Computed values

[revTPSS] Sc5Pb3 intermetallic (space group P6_3/mcm): net magnetic moment μ = 0.00 Bohr magnetons per atom
[B3LYP] manganese metagermanate (space group Pbca) (remark: in its own antiferromagnetic order): net magnetic moment μ = 0.00 Bohr magnetons per atom